Simulation summary

At the r2SCAN-D4//ωB97X-D3(BJ) level, the pre-reaction complex of the gas-phase protolysis Ti(CH₃O)₂F₂ + CH₃OH → Ti(CH₃O)₃F + HF (spin-zero state) (remark: not checked against measurements) shows a relative enthalpy ΔH at 298 K (isolated reactants taken as zero) of -49.1 kJ mol⁻¹.
At the PW6B95-D3(BJ)//ωB97X-D3(BJ) level, the reactant complex of the gas-phase ligand exchange Co(EtCp)2 + AlH3 → CoH(EtCp) + AlH2(EtCp) (spin multiplicity 2) (remark: not checked against measurements) shows a relative enthalpy ΔH at 298 K (isolated reactants taken as zero) of -31.4 kJ mol⁻¹.
According to PW6B95-D3(BJ)//ωB97X-D3(BJ), the initial complex of TiH₂Cl₂ with BH₃ on the gas-phase ligand-exchange pathway to TiH₃Cl + BH₂Cl (spin-zero state) (remark: not checked against measurements) has a relative enthalpy ΔH at 298 K (isolated reactants taken as zero) of -229.7 kJ mol⁻¹.
According to r2SCAN-D4//ωB97X-D3(BJ), the product complex of the gas-phase protolysis Rh(NH2)F5 + NH3 → Rh(NH2)2F4 + HF (doublet) (remark: not checked against measurements; spin-contaminated) has a relative enthalpy ΔH at 298 K (isolated reactants taken as zero) of -152.1 kJ mol⁻¹.